Calculated properties

With PBEsol, we obtain for the (110) face of cubic CdLi3 [#225] (11.6 Å film) a work function of 3.44 eV. With PBE+D3(BJ), we obtain for a free-standing 2D crystal of monoclinic Sn2TeS2Se [#8] (1 layer) (remark: doubtful) a work function of 5.30 eV.